| Formula | Space group | System | Method | Remark | Result | measured |
|---|---|---|---|---|---|---|
| ErIrBe₄ | F-43m | - | DFT-r2SCAN | 4f moments left out | magnetic moment 0.00 μB per atom | - |
| Tc₅BeSi₂ | I4/mcm | - | DFT-r2SCAN | - | volumetric mass density 9.00 g/cm³; decomposition energy (negative if stable) 41 meV/atom; atomization energy per atom 5.93 eV per atom; density of states at the Fermi energy 0.80 per eV per atom | - |
| PtSn₃Se₄S₄ | R-3m | (0001) surface plane | r²SCAN+rVV10 | - | surface energy γ 0.14 J m-2 | - |
| Ni₅O₇ | C2/m | - | r²SCAN+U | - | maximum atomic magnetic moment μ_max 1.66 μB; μ_0M_s 0.00 T; energy by which FM order is favored over the best competing order -90 meV per magnetic atom | - |
| Ni₂GaAs | Pmc2₁ | - | DFT-r2SCAN | - | volumetric mass density 8.09 g/cm³; decomposition energy (negative if stable) 19 meV/atom; density of states at the Fermi energy 0.35 per eV per atom | - |
| cubic BaSnO3 | Pm-3m | (100) surface | DFT-r2SCAN | - | surface energy γ 1.21 J m-2 | - |
| Mg₄Ti₂O₃N₃ | P-3m1 | - | DFT-r2SCAN | - | formation energy per atom -2.33 eV per atom | - |
| AlSe | R3m | - | HSE06+D3 | - | cell volume per atom 23.9 Å³ per atom | - |
| BaNi₄F₁₂ | Im-3 | - | DFT-r2SCAN | - | formation energy per atom -2.41 eV per atom | - |
| RbBePO₄ | Pna2₁ | - | DFT-r2SCAN | - | static k value 6.2 | - |
| Nb₂WO₃ | P4/mmm | - | DFT-r2SCAN | - | volumetric mass density 9.48 g/cm³; decomposition energy (negative if stable) 292 meV/atom; atomization energy per atom 6.76 eV per atom; density of states at the Fermi energy 0.44 per eV per atom | - |
| Rh₁₂Ag₃In₁₄ | P-3m1 | - | DFT-r2SCAN | - | volumetric mass density 10.54 g/cm³; decomposition energy (negative if stable) 21 meV/atom; atomization energy per atom 4.13 eV per atom; density of states at the Fermi energy 0.24 per eV per atom | - |
| Cu₃Co₂RhO₆ | C2/m | - | r²SCAN+U | - | compression modulus 192 GPa | - |
| MgTi2N3 | C2/m | - | DFT-r2SCAN | - | modulus of rigidity (G) 192 GPa; Young's modulus 458 GPa | - |
| Ir₂GeTe | Pmc2₁ | - | r²SCAN+rVV10 | - | formation energy per atom -0.08 eV per atom | - |
| AlIr₅V₆O₂₄ | Imm2 | - | DFT-HSE06 | - | calculated band gap 2.03 eV | - |
| Na₈Li(CN₂)₃(N₃)₃ | Pm-3m | - | DFT-r2SCAN | - | modulus of rigidity (G) 17 GPa; Young's modulus 44 GPa | - |
| trigonal Mg₃As₂ | - | - | r²SCAN+rVV10 | - | formation energy per atom -0.76 eV per atom | Mg3As2 (cubic, Ia-3): formation enthalpy -421 kJ/mol, or -0.873 eV/atom |
| Cs₄Ba₃Bi(CO₃)₄SeF₃ | P-6m2 | (11-21) surface plane | r²SCAN+rVV10 | - | surface energy γ 0.48 J m-2 | - |
| ScTi₂Co₂Sb₃ | Pmn2₁ | - | r²SCAN+rVV10 | - | formation energy per atom -0.72 eV per atom | - |
| LaAg₂O₄ | C2/c | - | DFT-r2SCAN | - | compression modulus 134 GPa | - |
| lambda-Ta₂O₅ | - | - | r²SCANh | - | magnetic moment 0.00 μB per atom | - |
| Ba₂Pt₂PbGe | P2₁ | - | HSE06, intrinsic part, bands filled at 300 K | - | intrinsic spin Hall conductivity calculated with HSE06 150 ħ/e S/cm; HSE06 intrinsic SHC for a spin current polarized along its flow direction 114 ħ/e S/cm | - |
| K₅Ni₂O₄F | P4/ncc | - | r²SCAN+U | - | compression modulus 30 GPa | - |